Computed values

At the HSEsol level, Nb2C in P-3m1 (+2% biaxial strain in the (11-20) plane, other dimensions held) shows a mean density of states in a window of roughly ±0.2 eV centred on E_F of 0.216 states/eV per atom, a mean Fermi speed of 3.469 10⁵ m/s, a strain energy of 19.30 meV per atom and an avg. in-plane stress (+ = tension) of 10.90 GPa.
According to PBEsol+SOC, Bi2FeCaO6 in R3, no. 146 has a highest spin magnetic moment among all atomic sites of 1.624 Bohr magnetons and a maximum absolute local orbital moment of 0.006 Bohr magnetons.
At the PET-MAD-S 1.6+D3(BJ) (machine-learned potential) level, Ga2Te5 in Cmc21 (-0.8% uniaxial strain along [100]) shows a strain energy of 0.343 meV per atom and a uniaxial stress σ (positive in tension) of -0.442 GPa.
At the MACE-MPA-0 (machine-learned potential) level, Ni4FeCu in Pmmm, no. 47 shows a frequency of the lowest Γ-point optical mode (negative values denote imaginary frequencies) of 88.81 cm⁻¹.
According to r²SCAN, RhZnTi4 in P4/nmm, no. 129 (at 16 GPa) has a relative volume change of -8.776 %.
At the rVV10 level, palladium sulfide in P63/mmc, no. 194 (remark: doubtful) shows a mean Fermi speed of 3.437 10⁵ m/s.
According to PET-OMat-S (machine-learned potential), ScCu2Ni2In in P-4m2 has a VRH shear modulus G of 52.08 GPa, a VRH-averaged elastic modulus E of 136.7 GPa, a c11 of 197.9 GPa, a c12 of 71.97 GPa, a c13 of 94.78 GPa and a c33 of 173.8 GPa.
At the r²SCAN level, WZr8 in I4/mmm, no. 139 (-1% biaxial strain in the (001) plane) shows an ε_⊥ (normal to the (001) plane) of 1.353 %.
At the LDA level, Ga8RuU2 in P4/mmm, no. 123 (+1.6% uniaxial strain along [001]) (remark: not the ground state) shows a mean density of states in a window of roughly ±0.4 eV centred on E_F of 1.218 states/eV per atom and a spin polarization P close to the Fermi level of 25.06 %.
At the SevenNet-l3i5 (machine-learned potential) level, RuLiO3 in R-3, no. 148 shows a c11 of 139.2 GPa, a c12 of 82.86 GPa, a c13 of 27.44 GPa, a c33 of 66.93 GPa and a c44 of -0.09 GPa.
At the r²SCAN level, Ni2Co3Mn3 in Immm, no. 71 (+3% biaxial strain in the (100) plane, other dimensions held) shows a mean density of states in a window of roughly ±0.2 eV centred on E_F of 1.025 states/eV per atom, a spin polarization P close to the Fermi level of -26.98 % and a highest spin magnetic moment among all atomic sites of 3.374 Bohr magnetons.
According to rVV10, SnNbTeS2Se in Cm, no. 8 has an E_f of -0.5 eV per atom.
At the HSE level, gadolinium trihydride in P63/mmc, no. 194 shows a mean density of states in a window of roughly ±0.2 eV centred on E_F of 0.016 states/eV per atom and a highest spin magnetic moment among all atomic sites of 6.864 Bohr magnetons.
At the r²SCAN level, ZnTiN2 in P3m1 shows a cell volume per atom of 11 Å^3/atom.
At the r²SCAN level, Ti2Nb7 in C2/m (at 2 GPa) shows a unit-cell parameter a of 13.52 Å, a cell length b of 4.632 Å, a c of 5.434 Å, a crystallographic density D_x of 7.826 g cm⁻³, an average nearest-neighbor distance ⟨d_NN⟩ of 2.782 Å and a ⟨d_NN⟩ (Ti site, 8-fold coordination) of 2.860 Å.
According to GGA-PBEsol, ScCuS2 in P-4m2, no. 115 has an onset of the high-absorption region (α ≥ 10/μm) of 2.034 eV, a spectral reflectance at 589 nm of 41.45 %, a 589 nm refractive index of 4.477, an optical extinction coefficient at a wavelength of 589 nm of 0.767, a 193 nm refractive index of 1.766 and an optical extinction coefficient at a wavelength of 193 nm of 1.476.
At the GGA-PBEsol level, zinc diarsenide in P-3m1, no. 164 shows a mean density of states in a window of roughly ±0.2 eV centred on E_F of 0.347 states/eV per atom and a mean Fermi speed of 9.423 10⁵ m/s.
At the HSE level, AlPtZr in P-62m, no. 189 (-1% uniaxial strain along [1-100]) shows a calculated bandgap energy of 0.0 eV.
According to r²SCAN, SnY2MgO6 in P-6m2, no. 187 has a cell volume per atom of 13 Å^3/atom.
According to r²SCAN, CdMg2S2Te in P3m1, no. 156 has an E_f of -1.1 eV per atom.
At the HSE level, CdBH5 in C2/c, no. 15 (-1% biaxial strain in the (001) plane) shows a calculated direct gap E_g,dir of 3.635 eV and an orientationally averaged effective hole mass (harmonic average) of 0.996 m_e.
At the SCAN level, Li5AgO4 in C2/m shows an onset of the high-absorption region (α ≥ 10/μm) of 2.358 eV, a spectral reflectance at 589 nm of 21.10 %, a 589 nm refractive index of 2.698, an optical extinction coefficient at a wavelength of 589 nm of 0.055, a 193 nm refractive index of 1.444 and an optical extinction coefficient at a wavelength of 193 nm of 0.797.
At the PBEsol+D3 level, Sr2Ca2SiGe in P-4m2, no. 115 shows a cell volume per atom of 32 Å^3/atom.
At the MACE-MPA-0 (machine-learned potential) level, Ga8N3As4Sb in P3m1, no. 156 shows a bulk elastic modulus of 67 GPa.
At the HISS level, CaCu2O3 in Pmmn (+1.5% uniaxial strain along [100]) shows a calculated bandgap energy of 0.0 eV.
At the r²SCAN level, KMnCl3 in Pm-3m (-3% biaxial strain in the (111) plane, other dimensions held) shows a net spin moment of 0.0 μ_B/atom.
At the mBEEF level, LaYMn4Si4 in Cmmm (remark: doubtful: it includes the strain energy of another functional's geometry) shows an E_f of -0.5 eV per atom.
According to PET-OMat-S (machine-learned potential), ZnHgSe2 in P63mc, no. 186 has an E_f of -0.4 eV per atom.
According to r2SCAN+D3(BJ), W3NbS7Se in P3m1, no. 156 (+1.5% biaxial strain in the (0001) plane) has a cell volume per atom of 19 Å^3/atom.
At the HSE level, Al4Ni2PtIr in I4mm, no. 107 (-1.5% uniaxial strain along [110]) shows a mean density of states in a window of roughly ±0.2 eV centred on E_F of 0.280 states/eV per atom.
At the GGA-PBEsol level, Cu2PtPdO4 in P2/m, no. 10 shows a cell volume per atom of 11 Å^3/atom.
According to GGA-PBEsol, HfTi4MoSi4 in P4/m (-1.2% uniaxial strain along [110]) has a cell volume per atom of 15 Å^3/atom.